Simulation summary

| Formula | Symmetry | Case | Theory | Remark | Result |
|---|---|---|---|---|---|
| Ta2Mo3S5Se5 | P1 | Sb substituting for Mo (next to 4 S and 2 Se), 1 in 6 | vdW-DF2 | - | density of states within about 0.4 eV of the Fermi energy 0.396 states/eV per atom |
| C₂CsK | Pnma | (010) surface, 8.8 Å film | HISS | doubtful: it includes the strain energy of another functional's geometry | surface energy σ 0.27 J m-2 |